{"compound": "VTiSrTl5S8(10-1) slab", "space_group": "P21, monoclinic", "method": "r2SCAN+rVV10", "remark": "perhaps lowered by a distortion", "E_surf [J/m²]": 0.28}